Computed values

[LDA] Nb5Al3, (101) film, about 11 Å thick, with Zr for the outermost Nb: WF = 3.69 eV
[GGA-PBEsol] tetragonal AgZr₂ [I4/mmm], In atom occupying an Ag lattice site, 20% In-doped: D(E) averaged from about 0.4 eV below to about 0.4 eV above E_F = 0.888 states/eV per atom
[HSE12s] MgAu2Bi [P4/mmm], (110) surface, 12.1 Å film (remark: doubtful: it includes the strain energy of another functional's geometry): surface energy per unit area = 0.55 J m-2
[SG4] rhombohedral Sc₃O [R-3c], (10-10) facet, 6.4 Å thick: D(E) averaged from about 0.2 eV below to about 0.2 eV above E_F = 1.188 states/eV per atom
[GGA-PBEsol] triclinic ordered Si₃.₅Ge₁.₅C₂ [P1]: D(E) averaged from about 0.4 eV below to about 0.4 eV above E_F = 0.148 states/eV per atom
[PET-OMat-S (machine-learned potential)] cubic MnRb₂I₆ [Fm-3m]: VRH shear modulus G = 5.14 GPa, E_VRH = 12.67 GPa, c11 = 12.21 GPa, c12 = 5.73 GPa, c44 = 7.01 GPa, Hill-averaged Poisson ratio = 0.232
[HSE] tetragonal ZnCd₆MgSe₈ [I-4m2], neutral interstitial H, 32-atom supercell, referenced to the pure elements (remark: doubtful: it includes the strain energy of another functional's geometry): defect formation enthalpy ΔH_f = 2.23 eV
[HISS] tetragonal PtCo₂ [I4/mmm], (110) facet, 5.6 Å thick: calculated energy band gap = 0.00 eV
[r²SCAN] orthorhombic AlAgCu₃Ti [Amm2]: average distance from Ag to its 14 nearest neighbors = 2.796 Å
[MS0] orthorhombic Sc₂SiSe [Cmcm], (010) facet, 10.4 Å thick (remark: doubtful: it includes the strain energy of another functional's geometry): surface energy per unit area = 0.24 J m-2
[rVV10] tetragonal Bi₂Ag₂O₂SSe [P4mm], P atom occupying a S lattice site, site fraction 1/4: ΔE_sub = 1.79 eV
[HSE] Co2HfSi2 [I4/mmm], Re substituting for Si, 1 in 10: ΔE_sub = 4.01 eV
[HSE] monoclinic HgCd₂Te₃ [C2], neutral native Cd interstitial, calculated in a cell of 24 atoms: calculated largest spacing between adjacent energy levels near the Fermi level = 0.232 eV, calculated E_gap (HOMO-LUMO) = 0.232 eV
[HSEsol] tetragonal In₂Ir₂Sr [P4/nmm], (100) facet, 4.5 Å thick: D(E) averaged from about 0.2 eV below to about 0.2 eV above E_F = 0.307 states/eV per atom
[GGA-PBEsol] Sc6Ag5Sn, (001) film, about 7 Å thick ({110} on the underlying cubic axes), with Cd for the outermost Ag: calculated energy band gap = 0.00 eV
[HSE] tetragonal Pt₁₂WMg₃ [P4/mmm], Ca atom occupying a Mg lattice site (site 1 of 2), site fraction 1/6: D(E) averaged from about 0.4 eV below to about 0.4 eV above E_F = 0.503 states/eV per atom